Calculated properties

Task: estimate the GGA-PBE result for TaNbWP3 (space group P3m1, #156).
Answer: lattice parameter a 3.299 angstrom and c 9.871 angstrom

Q: What does GGA-PBEsol give for a film with its surfaces parallel to the (0001) planes of NbSi2 (with a thickness of about 9 Å)?
A: The lattice parameter a is 4.769 angstrom, the lattice parameter b is 8.260 angstrom, the average nearest-neighbour interatomic distance is 2.563 angstrom and the thickness excluding van der Waals radii is 6.600 angstrom.